Simulation summary

| compound | space group | case | functional | remark | result |
|---|---|---|---|---|---|
| CaBi2S4 | - | neutral Bi vacancy in a sheet, 28-atom cell | HSE06 | - | computed largest spacing between adjacent energy levels near the Fermi level 1.361 eV; computed energy gap between occupied and unoccupied states 1.361 eV; cell spin magnetic moment 1 μB; highest spin moment of any atom 0.314 μB |
| CrMnSb2O8 | Cmmm | neutral antisite Mn on the Sb sublattice, 24-atom cell | M11 | not the ground state; doubtful | computed largest spacing between adjacent energy levels near the Fermi level 0.409 eV; computed energy gap between occupied and unoccupied states 0.000 eV |